Formula; Space group; Case; Method; Harmonic mean of the directional hole effective masses [m0]; Strain energy [meV atom⁻¹]; Tension-positive uniaxial stress [GPa]
Ga3AlPAs3; Amm2; -1.6% [010] uniaxial strain; PBE; 0.127; 2.164; -1.831